compound  space group  theory  remark  E$_{form}$ [eV/atom]
Y$_{2}$Sc$_{6}$C  #225  DFT-PBEsol  -  -0.06
Ag$_{3}$InAl$_{6}$  #164  hybrid DFT (HSE06)  doubtful: it includes the strain energy of another functional's geometry  0.04